DFT results

Formula  Space group  System  Functional  Remark  Result
bare Mo(110) against amorphous Si3N4 having 4.3 NH2 and 4.3 NH sites per nm²  -  initial uptake of bis(ethylbenzene)molybdenum after the inhibitor 3-hexyne (100 Pa; a layer with a one-molecule gap in each cell wherever it stays), under 10 Pa of precursor  transition-state theory on rev-vdW-DF2//r2SCAN+rVV10 (no better than guessing on published processes)  this method missed its lab check on sticking probabilities; first steps on ideal surfaces, not a film's selectivity; one patch of a glass that a learned potential made; the slab has a lower form; this approach missed its lab check on selectivity; uptake on Mo(110) is rough; uptake on Si3N4 is rough  lg of the substrate-to-substrate uptake rate ratio, Mo(110) divided by Si3N4, T = 150 °C 14.9; lg of the substrate-to-substrate uptake rate ratio, Mo(110) divided by Si3N4, T = 250 °C 12.2; lg of the substrate-to-substrate uptake rate ratio, Mo(110) divided by Si3N4, T = 350 °C 10.4
Si(100)-(2×1):H (one H on each dimer atom) after adsorbing 3.4 HCl per nm²  -  removal of one surface atom as SiCl2(g), simulation cell with a 1.18 nm² cross-section parallel to the surface  HSE06//r2SCAN+rVV10  not checked against measurements; a rebuilt layer, which a real surface needn't reach; an upper bound  energy cost of removal at the easiest site found, with any ligands abstracted from the surface 1.67 eV
Ni3Al  Pm-3m  H trapped at a vacancy of Al, H next to 5 Ni, one Ni atom moved from its own site to a site of Al  r2SCAN  run without spin, though r2SCAN would give the crystal moments  net Bader charge of hydrogen -0.21 e; hydrogen atomic volume V from Bader partitioning 3.4 Å^3
cyclo[C(CH3)(SiI)CHCHCHCH] adsorbate on PtSi(011) with Si termination (axes b < a < c)  -  -  optB88-vdW//rev-vdW-DF2  the same calculation in rev-vdW-DF2 missed its lab check  E_f (vs. CH4(g), SiH4(g), HI(g), H2(g)) 3.87 eV
polar orthorhombic (Pca21) HfO2 with Si on 6.25% of the cation sites  -  (001) film, 0% biaxial strain, Hf30Si2O64 SQS cell, single domain, axis 1 = long axis, axis 3 ∥ P (fluorite reference)  LDA  not checked against measurements  stiffness coefficient C11 352 GPa; stiffness coefficient C22 398 GPa; stiffness coefficient C33 400 GPa; stiffness coefficient C23 146 GPa; stiffness coefficient C13 114 GPa; stiffness coefficient C12 144 GPa
gaseous GaMe2(OEt)⁺  -  doublet, cation of: ethoxodimethylgallium  ωB97X-D3(BJ)  -  ZPE correction 3.801 eV
[1-210]-tilt symmetric grain boundary on (20-21) in hcp-Os  -  -  r2SCAN  this method missed its lab check  GB energy 1.27 J/m2; ΔV/A 0.13 Å
splitting of surface-bound HBr into adsorbed bromine and hydrogen atoms on Al/Sc-terminated Al3Sc(111)  -  -  optB88-vdW//rev-vdW-DF2  the same calculation in rev-vdW-DF2 missed its lab check; the saddle is mainly another motion than the bond's breaking  activation barrier relative to the adsorbed reactant 0.03 eV; transition-state energy relative to the gas-phase reactant -0.41 eV
(2×2)-O_hcp/Ru(0001) at θ_O = 0.25  -  O atom (bonded to H and C; donating an H bond to O) of intact adsorbed HCOOH, adsorbed at an areal density of 0.99/nm²  r2SCAN ΔSCF on r2SCAN+rVV10 geometries  not checked against measurements  binding-energy shift ΔE_b of the O 1s photoemission peak after adding the work function of the surface without adsorbates, taking O attached to H and C in gas-phase HCOOH as zero -2.26 eV; initial-state part of the O 1s shift (relative to O bonded to H and C in gaseous HCOOH, after adding the adsorbate-free surface's work function) 0.71 eV; final-state (screening) part of the O 1s shift (relative to O bonded to H and C in gaseous HCOOH, after adding the adsorbate-free surface's work function) -2.97 eV
clean W(110)  -  reaction MoCl5 → MoCl4* + Cl* at a full inhibitor layer of benzaldehyde (bound by benzaldehyde → C7H5O* + ½ H2; 2.0 per nm²), cell footprint 1.48 nm²  r2SCAN+rVV10  not checked against measurements; other bonds change too; the inhibitors move aside, over an unknown barrier  E(adsorbed products) − E(separated reactants) -1.12 eV
surface reaction SiH2SiH2* → 2 SiH2* over the Si-terminated (112) plane of tetragonal MoSi2  -  -  harmonic transition-state theory on RPBE//rev-vdW-DF2  -  decadic logarithm of the forward rate coefficient in s⁻¹ at 200 °C 0.1; decadic logarithm of the forward rate coefficient in s⁻¹ at 300 °C 2.2; decadic logarithm of the forward rate coefficient in s⁻¹ at 400 °C 3.7; common logarithm of the rate constant of the back reaction in s⁻¹ per site, at 300 °C and unit coverages 3.2
zinc-blende BP  -  N_i, N_defect = 1e20 cm^-3, charge state +1, free-carrier scattering omitted  PBEsol (partly with r2SCAN force constants) + T-matrix and Boltzmann transport  the same calculation in r2SCAN missed its lab check on dopants that give free carriers; from a small supercell, whose images affect the defect strongly  mean defect-induced phonon scattering rate at 1.5 THz 0.21 ns⁻¹; mean defect-induced phonon scattering rate at 2 THz 0.73 ns⁻¹; mean defect-induced phonon scattering rate at 3 THz 5.4 ns⁻¹; mean defect-induced phonon scattering rate at 4 THz 35 ns⁻¹; mean defect-induced phonon scattering rate at 6 THz 160 ns⁻¹; mean defect-induced phonon scattering rate at 8 THz 100 ns⁻¹
the gas-phase addition WO2Cl2 + HCHO → W(HCOO)(OH)Cl2  -  -  transition-state theory with Eckart tunneling on PW6B95-D3(BJ)//ωB97X-D3(BJ)  not checked against measurements; needs a change of spin, so may be far slower; may be far slower at low pressure; a path in another spin may be far faster; strong spin-orbit coupling is left out  decadic logarithm of the infinite-pressure rate coefficient in cm³ s⁻¹ molecule⁻¹ for the singlet route at 100 °C -42.0; decadic logarithm of the infinite-pressure rate coefficient in cm³ s⁻¹ molecule⁻¹ for the singlet route at 200 °C -36.8; decadic logarithm of the infinite-pressure rate coefficient in cm³ s⁻¹ molecule⁻¹ for the singlet route at 300 °C -33.1; decadic logarithm of the infinite-pressure rate coefficient in cm³ s⁻¹ molecule⁻¹ for the singlet route at 400 °C -30.5
Hf(N(CH3)2)Cp adsorbed on Hf/N-terminated HfN(100)  -  -  rev-vdW-DF2  the program warned about an electronic state  net charge of the adsorbed species by Bader analysis -0.18 e; work function change upon adsorption at one adsorbate per 1.03 nm² 0.00 eV; top harmonic vibrational frequency of the adsorbed species 3150 cm⁻¹
otherwise clean GaN(11-20)  -  reaction OH* → O* + H* (decomposition of an adsorbed fragment; the group's H moves to a surface N atom that is three or more bonds from its site, and its O atom bonds to a surface Ga atom that is two bonds from its site) at two bonded surface atoms (Ga-OH and N-H), calculated in a cell of 1.14 square nanometers  HSE06-D3(BJ)//r2SCAN+rVV10  not checked against measurements  reaction energy 1.37 eV
ZnO (P63mc) with Nb on 6.25% of the Zn sites (2.6×10²¹ cm⁻³)  -  periodic array of neutral dopants, at the undoped r2SCAN lattice, no spin-orbit coupling  r2SCAN  not checked against measurements  ε_F − ε_c for rigid undoped-host bands at matched electron concentration 1.769 eV; rigid-band density of states at the Fermi level of the undoped host at the same electron concentration 3.3e+21 per eV per cm³
a free-standing (110) film of 3 cation layers cut from rutile (P42/mnm) TiO2  -  bare  HSE06 on r2SCAN+rVV10 geometries  not checked against measurements; these methods wrongly put other TiO2 phases below rutile  total energy minus that of the bulk rutile (P42/mnm) phase 332.8 meV per cation
gas-phase reaction InMe3(PMe3) → InMe3 + PMe3  -  -  CCSD(T)//PBE0-D3(BJ)  -  BDE at 298 K 67.8 kJ/mol
amorphous organosilicate dielectric (SiCOH) averaging 0.67 methyl groups per silicon atom (simulated as Si27C18O45H54)  -  reaction Si-O + H2S → Si-SH + H-O of one molecule with one Si-O bond, for one 1.63 Å Si–O bond selected for low transition-state energy, attacked Si coordinated by 3 O and 1 C, leaving O by 2 Si, Si–O–Si angle 140°  r2SCAN+rVV10  the glass is a bond-switching model  zero-point shift in the energy of the molecular precursor state at the bond (free gas and empty glass as reference) 0.05 eV; zero-point contribution to the energy of reaction (referenced to the isolated molecule and pristine glass) 0.12 eV
tin-doped 4H-SiC (P6_3mc) containing 3.0×10²¹ cm⁻³ of substitutional Sn_Si (6.25% of that sublattice)  -  periodically repeated neutral dopants, h site coordinated by 4 C, r2SCAN lattice constants of the pristine host, site symmetry 3m, no SOC  TASK on r2SCAN geometries  not checked against measurements; another form is close in energy, and other methods may prefer it  M_rms·V_cell for dopant scattering of electrons (q = 1.18 Å⁻¹, states 0.00 eV from E_c) 21 eV Å³
initially bare AlN(10-10), after adsorbing 6.5 HCl per nm²  -  0.93 nm² cell  r2SCAN+rVV10  -  mean Bader charge per added chlorine atom bonded to 1 Al -0.82 e; mean bonded Cl-Al interatomic distance, added Cl attached to 1 Al 2.115 Å
aqueous half-reaction [MoOCl2(H2O)3] + H⁺ + e⁻ ⇌ [MoCl2(OH)(H2O)3]  -  -  PBE0-D3(BJ)/SMD//B3LYP-D4 with no outer waters  the same calculation in ωB97M-V/SMD missed its lab check; the method's mean absolute error on like measurements is 0.38 V  standard potential E° vs. SHE 0.13 V
an O vacancy with added H near the interface of amorphous Al2O3 on amorphous InGaZnO4  -  0.4 Å into the amorphous Al2O3 from interface 2  HSE06  one site in one model  total spin magnetisation in charge state +1 0.00 Bohr magnetons; shortest bond distance from the H atom, to a neighbouring Al, charge state +1 1.655 Å; IAO-based partial atomic charge on H at total charge +1 -0.25 e
shorted thin-film capacitor of wurtzite-structured Al0.67Sc0.33N(0001) with Ti-terminated TiN(111) as top and bottom electrodes  -  film thickness: 8 cation planes, alloy order: zigzag minority-cation chains, electrodes: rock-salt TiN strained to the film, interfaces: abrupt, single domain, plane order: tail to head of P  r2SCAN+rVV10  not checked against measurements; the electrode is strained by up to 5.6%  average atoms-in-molecules (AIM) charge per cation in cation layer 1 2.15 e; average atoms-in-molecules (AIM) charge per cation in cation layer 2 2.23 e; average atoms-in-molecules (AIM) charge per cation in cation layer 3 2.23 e; average atoms-in-molecules (AIM) charge per cation in cation layer 4 2.23 e; average atoms-in-molecules (AIM) charge per cation in cation layer 5 2.23 e; average atoms-in-molecules (AIM) charge per cation in cation layer 6 2.23 e
a 5-layer stack of WSe2 in AbA BcB CaC BcB CbC stacking  -  sites lettered from the bottom, anions in capitals  rev-vdW-DF2  not checked against measurements  van der Waals gap between the facing atomic planes of layers 1 and 2 from the bottom 3.184 Å; van der Waals gap between the facing atomic planes of layers 2 and 3 from the bottom 3.185 Å; van der Waals gap between the facing atomic planes of layers 3 and 4 from the bottom 3.186 Å; van der Waals gap between the facing atomic planes of layers 4 and 5 from the bottom 3.177 Å
HCl on bare alpha-Al2O3(1-102)  -  intact molecule, surface coverage 0.82 nm^-2  rev-vdW-DF2//r2SCAN+rVV10  not checked against measurements; at best metastable, as a reacted form is lower in r2SCAN+rVV10  adsorption energy (negative if bound) -0.48 eV
a-InGaZnO (In:Ga:Zn = 1:1:2)  -  O atom (bonded to 2 In and 2 Zn; 3.39 Å from the defect) at interstitial H (charge +1; as a hydroxyl; nearest metals Zn at 2.5 Å, Zn at 2.6 Å, Zn at 2.6 Å, Zn at 2.9 Å and Zn at 3.0 Å)  LAK on r2SCAN geometries  such values missed their lab check; a learned potential made the glass; includes a lasting rearrangement of the glass  ¹⁷O QCC (C_Q) -1.53 MHz
zinc-blende AlP  F-43m  C on Al's site  HSE06  a lower state may be missing; this method missed its lab check  (0/1+) donor level above the valence band 1.77 eV; (0/1+) donor level below the conduction band 0.51 eV
N on O's site in amorphous In-Ga-Zn oxide (In:Ga:Zn = 2:2:1)  -  -  DD-PBE0  a learned potential made the glass; not checked against measurements, and a related check on crystals missed; a single hole may be bound too weakly  standard deviation over sites of the Fermi level at which charge states +1 and 0 have equal formation energy 0.39 eV; standard deviation over sites of the Fermi level at which charge states 0 and -1 have equal formation energy 0.34 eV; σ[ε(+1/0) − E_V] over sites 0.38 eV; σ[ε(0/-1) − E_V] over sites 0.38 eV
dissociation of adsorbed AlH3 into adsorbed AlH2 and H on Cu(111)  -  -  RPBE//rev-vdW-DF2  -  activation barrier relative to the adsorbed reactant 0.05 eV; transition-state energy relative to the gas-phase reactant -1.16 eV
a-InGaZnO (In:Ga:Zn = 2:1:1)  -  O atom (bonded to 1 In and 2 Ga; 3.27 Å from the defect) at an O vacancy (charge +2; the missing O was bonded to 1 In, 1 Ga and 1 Zn; nearest metals Ga at 2.1 Å, Zn at 2.1 Å, In at 2.3 Å, In at 3.7 Å and In at 3.8 Å)  r2SCAN  such values missed their lab check; a learned potential made the glass  ¹⁷O QCC (C_Q) 4.15 MHz; quadrupolar asymmetry 0.68
dissociative electron capture by AlCl(NiPr2) in the gas phase giving AlCl + NiPr2⁻  -  -  ωB97M-V//ωB97X-D3(BJ)  not checked against measurements  thermochemical threshold E_th(0 K) 0.91 eV